DFT results

At the LAK on r2SCAN geometries level, Hf_Zn-doped MgZnO2 (Pmc2_1, 3.12% of Zn sites, 6.6×10^20 cm^-3) (ordered alloy, periodic dopants in charge state q = 0, undoped lattice parameters from r2SCAN, w/o SOC) (remark: not checked against measurements; the conduction band edge is ill-defined) shows a shift on doping of the lowest level into which the conduction band edge splits of -0.235 eV, a spectral weight of the lowest level into which the conduction band edge splits of 76 %, a shift on doping of the second-lowest level into which the conduction band edge splits of 0.736 eV and a spectral weight of the second-lowest level into which the conduction band edge splits of 21 %. According to LAK on r2SCAN+rVV10 geometries, I-doped 2H-MoS2 (P63/mmc, 6.25% of S sites substituted, 2.3×10²¹ cm⁻³) (layered bulk crystal, periodic neutral dopants, pristine r2SCAN+rVV10 cell, no SOC) (remark: not checked against measurements) has a shift on doping of the lowest level into which the conduction band edge splits of -0.470 eV, a spectral weight of the lowest level into which the conduction band edge splits of 26 %, a shift on doping of the second-lowest level into which the conduction band edge splits of -0.119 eV and a spectral weight of the second-lowest level into which the conduction band edge splits of 54 %. According to LAK on r2SCAN geometries, Zn2SnO4 (P4122) with Sb on 3.12% of the Zn sites (7.7×10²⁰ cm⁻³) (periodic array of neutral dopants, site beside 4 O, at the undoped r2SCAN lattice, site symmetry 2, no spin-orbit coupling) (remark: not checked against measurements) has a shift on doping of the lowest level into which the conduction band edge splits of -1.491 eV, a spectral weight of the lowest level into which the conduction band edge splits of 23 %, a shift on doping of the second-lowest level into which the conduction band edge splits of 0.289 eV and a spectral weight of the second-lowest level into which the conduction band edge splits of 75 %. According to HSE06 on r2SCAN geometries, In2O3:Mo (Ia-3, [Mo] = 9.5×10²⁰ cm⁻³, 3.12% of In sites) (charge-neutral periodic doping, site bonded to 6 oxygen atoms, cell fixed to the undoped r2SCAN lattice, dopant site symmetry -3, no spin-orbit interaction) (remark: not checked against measurements; another form is close in energy, and other methods may prefer it) has a shift on doping of the lowest level into which the conduction band edge splits (majority spin) of -0.274 eV, a spectral weight of the lowest level into which the conduction band edge splits (majority spin) of 15 %, a shift on doping of the second-lowest level into which the conduction band edge splits (majority spin) of 0.129 eV and a spectral weight of the second-lowest level into which the conduction band edge splits (majority spin) of 84 %. According to LAK on r2SCAN geometries, bulk GaSb (F-43m) in which 1.56% of the gallium sites are occupied by carbon (impurity density 2.7×10²⁰ cm⁻³) (without spin-orbit coupling, r2SCAN+rVV10 cell size and shape kept as before doping, periodically spaced neutral dopants) (remark: not checked against measurements; the conduction band edge is ill-defined) has a shift on doping of the lowest level into which the conduction band edge splits of -0.805 eV, a spectral weight of the lowest level into which the conduction band edge splits of 18 %, a shift on doping of the second-lowest level into which the conduction band edge splits of 0.060 eV, a spectral weight of the second-lowest level into which the conduction band edge splits of 68 %, a shift on doping of the third-lowest level into which the conduction band edge splits of 0.288 eV and a spectral weight of the third-lowest level into which the conduction band edge splits of 10 %. According to HSE06 on r2SCAN geometries, bulk AlAs (F-43m) in which 1.56% of the arsenic sites are occupied by tellurium (impurity density 3.4×10²⁰ cm⁻³) (without spin-orbit coupling, periodic arrangement of neutral dopant atoms, undoped bulk r2SCAN cell dimensions) (remark: not checked against measurements) has a shift on doping of the lowest level into which the conduction band edge splits of -0.111 eV, a spectral weight of the lowest level into which the conduction band edge splits of 33 %, a shift on doping of the second-lowest level into which the conduction band edge splits of -0.014 eV and a spectral weight of the second-lowest level into which the conduction band edge splits of 67 %. According to LAK on r2SCAN geometries, bulk GaSb (F-43m) in which 1.56% of the gallium sites are occupied by germanium (impurity density 2.7×10²⁰ cm⁻³) (without spin-orbit coupling, r2SCAN+rVV10 cell size and shape kept as before doping, periodically spaced neutral dopants) (remark: not checked against measurements; the conduction band edge is ill-defined) has a shift on doping of the lowest level into which the conduction band edge splits of -0.250 eV, a spectral weight of the lowest level into which the conduction band edge splits of 32 %, a shift on doping of the second-lowest level into which the conduction band edge splits of 0.028 eV and a spectral weight of the second-lowest level into which the conduction band edge splits of 62 %. According to LAK on r2SCAN geometries, BN in the cubic F-43m structure with 3.12% of the N atoms replaced by O (2.7×10²¹ cm⁻³) (without spin-orbit coupling, periodic arrangement of neutral dopant atoms, undoped bulk r2SCAN cell dimensions) (remark: not checked against measurements) has a shift on doping of the lowest level into which the conduction band edge splits of -0.693 eV, a spectral weight of the lowest level into which the conduction band edge splits of 31 %, a shift on doping of the second-lowest level into which the conduction band edge splits of 0.083 eV and a spectral weight of the second-lowest level into which the conduction band edge splits of 67 %. According to r²SCAN, manganese-doped Si3Ge (P-4m2) containing 7.5×10²⁰ cm⁻³ of substitutional Mn_Ge (6.25% of that sublattice) (ordered alloy, periodic dopants in charge state q = 0, undoped lattice parameters from r2SCAN, w/o SOC) (remark: not checked against measurements) has a shift on doping of the lowest level into which the conduction band edge splits (minority spin) of -0.023 eV, a spectral weight of the lowest level into which the conduction band edge splits (minority spin) of 66 %, a shift on doping of the second-lowest level into which the conduction band edge splits (minority spin) of 0.305 eV and a spectral weight of the second-lowest level into which the conduction band edge splits (minority spin) of 25 %.